Calculated properties

Ti3W2Ru in P4/mmm by SOGGA11 → N(E) within ~0.2 eV of EF 1.177 states/eV per atom
NZnZr2 in R3m, cell parameters taken from MgZr2N by PBEsol → N(E) within ~0.2 eV of EF 0.718 states/eV per atom, average electron speed at the Fermi level 3.141 10⁵ m/s, direction-averaged Drude plasma frequency 3.845 eV, in-plane Drude plasma frequency 4.027 eV, bare c-axis plasma frequency ωp,c 3.451 eV, ⟨ρλ⟩ (orientational average) 13.22 10⁻¹⁶ Ω m²
AlHO3Sr2 in I4mm by v2-sregTM → calculated lowest direct bandgap 4.351 eV
AgInMgTe3 in Cm by optPBE-vdW → atomic volume 35.2 Å³/atom
MgSe in P3m1 by PET-MAD-S 1.6 (machine-learned potential) → atomic volume 26.4 Å³/atom
Ga3GeSr2 in Pmm2 by HSE06 (remark: without LO-TO splitting) → top zone-centre optical mode 263 1/cm
Ag3NbS2SeTe in Cm by PET-OMat-S (machine-learned potential) → VRH shear modulus G 11.58 GPa, E_Hill 29.64 GPa, largest normal-mode wavenumber at the simulation cell's Brillouin-zone center 381.6 1/cm, Hill-averaged Poisson ratio 0.280, vL (polycrystal) 2.804 km s⁻¹, polycrystalline transverse sound velocity 1.551 km s⁻¹
SbSc2Te in R3m by rSCAN → N(E) within ~0.2 eV of EF 0.681 states/eV per atom, average electron speed at the Fermi level 2.903 10⁵ m/s